MoVC2 (Pmma, No. 51), biaxially strained by +1.5% in the (010) plane / r²SCAN / DOS within ~0.2 eV of EF 0.599 states/eV per atom
ZrSnSe4, sheet, on the lattice of ZrSnS4 / WC / DOS within ~0.2 eV of EF 0.202 states/eV per atom
MnSi (Pm-3m, No. 221) / LDA / DOS within ~0.2 eV of EF 0.897 states/eV per atom / average Fermi velocity 4.289 10⁵ m/s
tetragonal CsO2 (I4/mmm, No. 139) / r²SCAN / DOS within ~0.2 eV of EF 2.251 states/eV per atom / average Fermi velocity 0.830 10⁵ m/s
HfWS3Se (P3m1), on the lattice of HfZrS3Se / LDA / DOS within ~0.2 eV of EF 0.307 states/eV per atom
SnPbGe2 (P-4m2, No. 115), +1.5% [100] uniaxial strain / PBE+D3(BJ) / DOS within ~0.2 eV of EF 0.135 states/eV per atom
PbZnSe2 (R-3m, No. 166), biaxially strained by -2.4% in the (0001) plane / r²SCAN (remark: doubtful) / DOS within ~0.2 eV of EF 0.036 states/eV per atom
FeVSi2 (P21, No. 4) / PBEsol / DOS within ~0.2 eV of EF 0.826 states/eV per atom
NiAuSn2 (P-3m1, No. 164) / PBEsol / DOS within ~0.2 eV of EF 0.448 states/eV per atom / average Fermi velocity 7.376 10⁵ m/s
C11b Cr2Al (I4/mmm, No. 139), -1% [110] uniaxial strain / SCAN / DOS within ~0.2 eV of EF 0.755 states/eV per atom / average Fermi velocity 3.111 10⁵ m/s
fluorite-type CoSi2 / PBE / DOS within ~0.2 eV of EF 0.350 states/eV per atom / average Fermi velocity 7.389 10⁵ m/s / Hill-averaged shear modulus GH 66.01 GPa / VRH Young's modulus 176.4 GPa / elastic modulus C11 238.0 GPa / elastic modulus C12 149.6 GPa [experiment: Young's modulus 160 GPa, C11 225 GPa (single crystal, 298 K, ultrasonic), C12 138 GPa (single crystal, 298 K, ultrasonic)]
WP2 (C2/m, No. 12), biaxially strained by +1% in the (010) plane / PBE / DOS within ~0.2 eV of EF 0.275 states/eV per atom
GaScNAs (P3m1, No. 156), constrained to the GaAlNAs lattice / PBE / DOS within ~0.2 eV of EF 0.109 states/eV per atom
AlB2-type TiB2 (P6/mmm) / WC / DOS within ~0.2 eV of EF 0.137 states/eV per atom
IrCuAl2 (P4/mmm, No. 123) / r²SCAN / DOS within ~0.2 eV of EF 0.269 states/eV per atom
cubic SrVO3 (Pm-3m, No. 221) / revTPSS / DOS within ~0.2 eV of EF 0.333 states/eV per atom / spin polarization near EF 19.81 %